PBEsol ΔSCF on r2SCAN+rVV10 geometries predicts that a C atom (in C10H10Y; bonded to H, 2 C and Y; one of 10 alike) of the adsorbed product of the step O-H* + YCp3 → O-Y(C5H5)2* + CpH on low-cristobalite SiO<sub>2</sub> (101) facet terminated by single silanols at 4.9/nm² (surface concentration Γ = 0.61 nm⁻²) (remark: its lab check passed, but had no case like this; the product may have lower forms) has a BE(C 1s) relative to E<sub>vac</sub> of the surface prior to adsorption (single-line experimental calibration) of 289.41 eV.
r2SCAN ΔSCF on r2SCAN+rVV10 geometries predicts that a C atom (in C10H24N3W; bonded to 3 H and C; 4.8 Å above the adsorbate-free surface's top heavy atom; one of 3 alike) of the adsorbed product of the step O-H* + W(NtBu)2(NMe2)2 → O-W(NtBu)2(NMe2)* + HNMe2 on hydroxylated monoclinic HfO2(-111), with 2.3 terminal OH and 2.3 bridging OH per nm² (coverage 0.76 per nm²) (remark: its lab check passed, but had no case like this; the product may have lower forms) has a BE(C 1s) relative to E<sub>vac</sub> of the surface prior to adsorption (single-line experimental calibration) of 290.00 eV.